First-principles data

crystal & symmetry & system & functional & remark & highest stable charge [e] \\
\hline
monoclinic ZrO$_2$ & P2$_1$/c & Zr-site Al complexed with Zr-site Hf & hybrid DFT (HSE06) & the host may rearrange around Al_Zr–Hf_Zr(+1); shallow levels aren't counted & 1 \\